First-principles data

TM predicts that the (001) surface of wolframite-type gallium niobate (7.4 Å thick film) (remark: doubtful: it includes the strain energy of another functional's geometry) has a surface energy γ of 1.5 J m-2.

DFT (PBEsol) gives the (001) surface of LaRhSi in P2_13 (6.3 Å thick film) a surface energy γ of 1.5 J m-2.

hybrid DFT (HSE06) gives the (110) surface of SrCa5Mg4 in P4/mmm (8.4 Å thick film) (remark: doubtful: it includes the strain energy of another functional's geometry) a surface energy γ of 0.5 J m-2.

DFT (r2SCAN) predicts that the (110) surface of TiNb2Ru3 in P4/mmm (4.3 Å thick film) has a surface energy γ of 2.3 J m-2.

N12 gives the (001) surface of NiSbTe in P213 (6.3 Å film) (remark: doubtful: it includes the strain energy of another functional's geometry) a surface energy γ of 0.5 J m-2.

PET-OMat-S (machine-learned potential) predicts that the (100) surface of HfZrNb2Sn2 in I4mm (4.0 Å thick film) has a surface energy γ of 1.7 J m-2.

r2SCAN+rVV10 predicts that the (100) surface of VHfTaC3 in I4mm (9.4 Å thick film) has a surface energy γ of 3.5 J m-2.

r2SCAN+D3(BJ) predicts that the (11-20) surface of ScInO in R-3m (10.3 Å thick film) has a surface energy γ of 1.1 J m-2.

DFT (r2SCAN) gives the (10-10) surface of La4AuAg2Ga in R-3m (6.1 Å film) a surface energy γ of 0.9 J m-2.

r2SCAN+D3(BJ) predicts that the (10-11) surface of Y4SeS2 in R-3m (13.3 Å film) has a surface energy γ of 1.3 J m-2.

EAM (force field) predicts that the (100) surface of Ta5Mo in C2/m (4.9 Å thick film) has a surface energy γ of 2.5 J m-2.

DFT (r2SCAN) gives the (10-10) surface of LaIrSb in P-62m (19.4 Å film) a surface energy γ of 0.9 J m-2.

DFT (PBEsol) gives the (101) surface of W3MoCr2 in P4/mmm (8.7 Å thick film) a surface energy γ of 3.8 J m-2.

vdW-DF-C09 gives the (110) surface of TiNiSb in F-43m (6.2 Å film) (remark: doubtful: it includes the strain energy of another functional's geometry) a surface energy γ of 1.5 J m-2.

HISS predicts that the (010) surface of La6GeSe5 in C2/m (19.3 Å thick film) (remark: doubtful: it includes the strain energy of another functional's geometry) has a surface energy γ of 0.8 J m-2.

DFT (PBEsol) gives the (100) surface of Ti2Pd3 in Cmcm (7.0 Å thick film) a surface energy γ of 2.1 J m-2.

DFT (r2SCAN) gives the (001) surface of K2TlBr3 in Immm (20.9 Å thick film) a surface energy γ of 0.3 J m-2.

DFT (PBEsol) predicts that the (001) surface of Fe2Ge in I4/mmm (11.6 Å thick film) has a surface energy γ of 2.7 J m-2.

DFT (r2SCAN) predicts that the (100) surface of Nb3MoCN2 in Immm (8.7 Å thick film) has a surface energy γ of 1.7 J m-2.

MACE-MPA-0 (machine-learned potential) predicts that the (110) surface of Ni5CuAl4 in P4/mmm (4.1 Å thick film) has a surface energy γ of 1.6 J m-2.

SevenNet-l3i5 (machine-learned potential) predicts that the (010) surface of SrCuBiS3 in P21/m (5.9 Å film) has a surface energy γ of 0.5 J m-2.

SG4 predicts that the (110) surface of NiSn6Bi in C2/m (17.1 Å thick film) (remark: doubtful: it includes the strain energy of another functional's geometry) has a surface energy γ of 0.6 J m-2.

DFT (PBEsol) gives the (010) surface of Ti2WMoC4 in C2/m (6.1 Å thick film) a surface energy γ of 3.3 J m-2.

DFT (r2SCAN) predicts that the (100) surface of ThZn4 in I4/mmm (4.2 Å thick film) has a surface energy γ of 1.3 J m-2.